Simulation summary

crystal  space group  case  method  calculated bandgap energy [eV]  observed
Mo5Sn  Cmmm  on the lattice of Ta5Sn  GGA-PBEsol  0.00  -
PdGeTe3  C2/m  -  HSE  0.66  -
RbTaP2O8  C2/m  +1% uniaxial strain along [001]  HSE  5.04  -
HfO2  P4_2/nmc  +1.6% uniaxial strain along [110]  HSE12  6.75  unstrained HfO2 (monoclinic, P21/c): band gap 5.7 eV